Calculated properties

According to r2SCAN+rVV10, the reaction Ge-O-H* + ZnEt2 → Ge-O-ZnEt* + C2H6 (next cycle's ligand exchange; following O-H* + GeCl4 → O-GeCl3* + HCl and then O-GeCl3* + H2O → O-GeCl2(OH)* + HCl and then O-GeCl2(OH)* + H2O → O-GeCl(OH)2* + HCl and then O-GeCl(OH)2* + H2O → O-Ge(OH)3* + HCl; the grafted Ge is bonded to one O of the surface) on α-cristobalite SiO2(101) surface with 4.9 single silanol groups/nm² (simulation cell of area 1.63 nm²) (remark: other bonds change too) has a length of the new Zn-O bond in the product of 2.18 Å.